{"formula": "gaseous Fe(C6H6)", "case": "name: (benzene)iron", "xc": "CCSD(T)//ωB97X-D3(BJ)", "remark": "not checked against measurements; a structure keeps a stray imaginary mode", "adiabatic ionization energy [eV]": 6.01}
{"formula": "gaseous SiF2Br", "case": "name: bromodifluorosilyl radical", "xc": "r2SCAN-D4//ωB97X-D3(BJ)", "adiabatic ionization energy [eV]": 8.52}
{"formula": "gaseous Fe(C2H4)(CO)3", "case": "name: tricarbonyl(ethylene)iron", "xc": "ωB97M-V//ωB97X-D3(BJ)", "remark": "not checked against measurements; far from the other functionals; a ground state's spin is unsure", "adiabatic ionization energy [eV]": 6.47}
{"formula": "gaseous GeHCl", "case": "name: chlorogermylene", "xc": "CCSD(T)//ωB97X-D3(BJ)", "remark": "not checked against measurements", "adiabatic ionization energy [eV]": 9.43, "vertical electron affinity [eV]": 1.11, "adiabatic electron affinity [eV]": 1.28, "anion vertical detachment energy [eV]": 1.42}
{"formula": "gaseous IrOBr4", "case": "name: tetrabromooxoiridium", "xc": "B2GP-PLYP-D3(BJ)//ωB97X-D3(BJ)", "remark": "not checked against measurements", "adiabatic ionization energy (the cation is rearranged) [eV]": 9.11, "vertical electron affinity [eV]": 3.62, "adiabatic electron affinity [eV]": 4.34}
{"formula": "gaseous BMe2Et", "case": "name: ethyldimethylborane", "xc": "r2SCAN-D4//ωB97X-D3(BJ)", "adiabatic ionization energy [eV]": 8.98}
{"formula": "gaseous NiCl2(PH3)", "case": "name: dichloro(phosphine)nickel", "xc": "CCSD(T)//ωB97X-D3(BJ)", "remark": "not checked against measurements; spin-contaminated", "adiabatic ionization energy [eV]": 9.06}
{"formula": "gaseous AlMe(tBu)", "case": "name: (tert-butyl)(methyl)aluminium", "xc": "CCSD(T)//ωB97X-D3(BJ)", "adiabatic ionization energy [eV]": 6.04}
{"formula": "gaseous GeHBr", "case": "name: bromogermylene", "xc": "B2GP-PLYP-D3(BJ)//ωB97X-D3(BJ)", "remark": "not checked against measurements", "adiabatic ionization energy [eV]": 9.13, "vertical electron affinity [eV]": 1.17, "adiabatic electron affinity [eV]": 1.35, "anion vertical detachment energy [eV]": 1.47}
{"formula": "gaseous La(OH)", "case": "name: hydroxolanthanum", "xc": "r2SCAN-D4//ωB97X-D3(BJ)", "remark": "not checked against measurements", "adiabatic ionization energy [eV]": 5.33, "vertical electron affinity [eV]": 0.48, "adiabatic electron affinity [eV]": 0.49, "anion vertical detachment energy [eV]": 0.57}
{"formula": "gaseous C2F5Cl", "case": "name: chloropentafluoroethane", "xc": "r2SCAN-D4//ωB97X-D3(BJ)", "adiabatic ionization energy [eV]": 11.44}
{"formula": "gaseous IrS3", "case": "name: iridium trisulfide", "xc": "ωB97M-V//ωB97X-D3(BJ)", "remark": "not checked against measurements; unsure, as CCSD(T) disagrees; spin-contaminated; lacks the spin-orbit correction", "adiabatic ionization energy (the cation is rearranged) [eV]": 8.72}
{"formula": "gaseous CoF2(NH2)", "case": "name: amidodifluorocobalt", "xc": "ωB97M-V//ωB97X-D3(BJ)", "remark": "not checked against measurements; a ground state's spin is unsure", "adiabatic ionization energy [eV]": 10.11}
{"formula": "gaseous GaH2(NEt2)", "case": "name: (diethylamido)dihydridogallium", "xc": "r2SCAN-D4//ωB97X-D3(BJ)", "remark": "not checked against measurements", "adiabatic ionization energy [eV]": 7.53}
{"formula": "gaseous Co(C2H4)", "case": "name: (ethylene)cobalt", "xc": "PBE0-D3(BJ)//ωB97X-D3(BJ)", "remark": "not checked against measurements; a ground state's spin is unsure", "adiabatic ionization energy [eV]": 6.09, "vertical electron affinity [eV]": 0.38, "adiabatic electron affinity [eV]": 0.45, "anion vertical detachment energy [eV]": 0.42}
{"formula": "gaseous Se(SH)", "case": "name: (sulfanyl)selenium", "xc": "r2SCAN-D4//ωB97X-D3(BJ)", "remark": "not checked against measurements; a ground state's spin is unsure", "adiabatic ionization energy [eV]": 9.04}
{"formula": "gaseous HCNH", "case": "name: iminomethyl radical", "xc": "CCSD(T)//ωB97X-D3(BJ)", "adiabatic ionization energy [eV]": 7.01, "adiabatic electron affinity [eV]": 0.40}
{"formula": "gaseous Mo(NtBu)Cl2", "case": "name: (tert-butylimido)dichloromolybdenum", "xc": "B2GP-PLYP-D3(BJ)//ωB97X-D3(BJ)", "remark": "not checked against measurements", "adiabatic ionization energy [eV]": 7.70, "vertical electron affinity [eV]": 1.48}
{"formula": "gaseous CH3CHFCH3", "case": "name: 2-fluoropropane", "xc": "r2SCAN-D4//ωB97X-D3(BJ)", "adiabatic ionization energy [eV]": 10.48}
{"formula": "gaseous CH2Ph", "case": "name: benzyl radical", "xc": "CCSD(T)//ωB97X-D3(BJ)", "adiabatic ionization energy [eV]": 7.20, "adiabatic electron affinity [eV]": 0.91}
{"formula": "gaseous GaCl(NEtMe)", "case": "name: chloro(ethylmethylamido)gallium", "xc": "CCSD(T)//ωB97X-D3(BJ)", "remark": "not checked against measurements; the ion is at best metastable", "adiabatic ionization energy [eV]": 6.94}
{"formula": "gaseous ZnEt(NMe2)", "case": "name: (dimethylamido)(ethyl)zinc", "xc": "ωB97M-V//ωB97X-D3(BJ)", "remark": "not checked against measurements; a structure keeps a stray imaginary mode", "adiabatic ionization energy [eV]": 7.27}
{"formula": "gaseous CHF2CF2CHF2", "case": "name: 1,1,2,2,3,3-hexafluoropropane", "xc": "r2SCAN-D4//ωB97X-D3(BJ)", "adiabatic ionization energy [eV]": 11.01}
{"formula": "gaseous (CH3)2SiHOSi(CH3)2", "xc": "ωB97M-V//ωB97X-D3(BJ)", "remark": "not checked against measurements", "adiabatic ionization energy [eV]": 5.69}
{"formula": "gaseous AsH2(NEtMe)", "case": "name: (ethylmethylamino)arsine", "xc": "B2GP-PLYP-D3(BJ)//ωB97X-D3(BJ)", "remark": "not checked against measurements; the ion is at best metastable", "adiabatic ionization energy [eV]": 7.62, "adiabatic electron affinity [eV]": -0.69}
{"formula": "gaseous Si(SiCl3)Cl2", "case": "name: dichloro(trichlorosilyl)silicon", "xc": "B2GP-PLYP-D3(BJ)//ωB97X-D3(BJ)", "adiabatic ionization energy [eV]": 7.52}
{"formula": "gaseous LaCl2(NHMe2)", "case": "name: dichloro(dimethylamine)lanthanum", "xc": "ωB97M-V//ωB97X-D3(BJ)", "remark": "not checked against measurements", "adiabatic ionization energy [eV]": 4.92}
{"formula": "gaseous CuF(NH2)", "case": "name: amidofluorocopper", "xc": "PBE0-D3(BJ)//ωB97X-D3(BJ)", "remark": "not checked against measurements; a ground state's spin is unsure", "adiabatic ionization energy [eV]": 9.82}
{"formula": "gaseous PCl5", "case": "name: phosphorus pentachloride", "xc": "r2SCAN-D4//ωB97X-D3(BJ)", "remark": "not checked against measurements", "adiabatic ionization energy (the cation is in loosely held pieces) [eV]": 9.16, "vertical electron affinity [eV]": 1.66, "adiabatic electron affinity [eV]": 3.05, "anion vertical detachment energy [eV]": 3.87}
{"formula": "gaseous GaH2(NHtBu)", "case": "name: (tert-butylamido)dihydridogallium", "xc": "PBE0-D3(BJ)//ωB97X-D3(BJ)", "remark": "not checked against measurements", "adiabatic ionization energy [eV]": 7.97}
{"formula": "gaseous GeH2(SH)", "case": "name: dihydrido(sulfanyl)germanium", "xc": "ωB97M-V//ωB97X-D3(BJ)", "remark": "not checked against measurements", "adiabatic ionization energy [eV]": 7.32}
{"formula": "gaseous FeCp(SiH3)(CO)", "case": "name: carbonyl(cyclopentadienyl)(silyl)iron", "xc": "ωB97M-V//ωB97X-D3(BJ)", "remark": "not checked against measurements; a ground state's spin is unsure", "adiabatic ionization energy (the cation is rearranged) [eV]": 6.83}